* hydroxylated α-cristobalite SiO2(101) (single silanols, 4.9 OH/nm²), surface O atom (bonded to Si, and to Sb of the adsorbate; 0.1 Å below the adsorbate-free surface's top heavy atom) beside reacted Sb(NMe2)3 (turned into C6H19N3Sb (with H from the slab, on O)), coverage 0.61 × 10¹⁴ cm⁻²: HSE06 ΔSCF on r²SCAN+rVV10 geometries (remark: its lab check passed, but had no case like this; other products may be lower; less sure, as electrons probably drifted into a level that the hole pulls down) O 1s core-level binding energy (CLBE, from the surface's pre-adsorption vacuum level, aligned to one measured peak) 535.57 eV, O 1s binding energy shift relative to the substrate peak -2.38 eV